DFT results

## amorphous Al2O3 on amorphous SiO2, O atom (bonded to 3 Al at 1.80 to 1.87 Å; 2.7 Å from the defect's centre; 4.6 Å into the amorphous Al2O3 from the interface) at an O vacancy (charge +2; 4.4 Å into the amorphous Al2O3 from the interface) in a stack
PBEsol ΔSCF on HSE06 geometries results
remark: atoms' shifts narrowly missed their lab check; one small model of the interface; includes a wider rearrangement of the stack
O 1s core-level shift relative to the same atom in the defect-free structure: 2.80 eV
O 1s chemical shift due to initial-state effects, relative to the same atom in the defect-free system: 2.85 eV
final-state contribution to the O 1s core-level shift relative to the same atom without the defect: -0.05 eV

## amorphous phase of In-Ga-Zn-O with 3:1:1 cation stoichiometry, O atom (bonded to 1 In and 2 Zn; 3.91 Å from the defect) at interstitial H (charge -1; as H on metal; nearest metals In at 1.8 Å, Ga at 1.9 Å, In at 2.8 Å, In at 3.0 Å and In at 3.2 Å)
r2SCAN results
remark: such values missed their lab check; a learned potential made the glass; usually not the lowest form at this charge
¹⁷O quadrupole coupling constant (C_Q): 3.51 MHz
electric-field-gradient (EFG) asymmetry η: 0.14

## amorphous phase of In-Ga-Zn-O with 1:3:6 cation stoichiometry, hydroxyl's O at an O vacancy holding two H (charge +2)
HSE06 on r2SCAN geometries results
remark: such values missed their lab check; a learned potential made the glass; some sites aren't minima in HSE06; some sites include a lasting rearrangement of the glass
absolute value of C_Q(¹⁷O), averaged over 4 sites: 6.18 MHz
min abs(C_Q) of ¹⁷O over 4 sites: 4.42 MHz
greatest magnitude of C_Q = e²qQ/h for ¹⁷O among 4 sites: 7.56 MHz
1σ spread in the magnitude of C_Q(¹⁷O) across 4 sites: 1.45 MHz

## HfSe2 bilayer with antiparallel layers shifting laterally from AbC AcB to AbC BaC stacking order, 2 GPa out-of-plane compression, bottom-to-top site notation, anions capitalized
rev-vdW-DF2 results
remark: not checked against measurements; sensitive to the choice of valence shells
barrier height along the sliding path: 25.27 meV per unit cell
lateral sliding barrier divided by the in-plane cell area: 2.092 meV/Å²
theoretical shear strength for interlayer slip: 487 MPa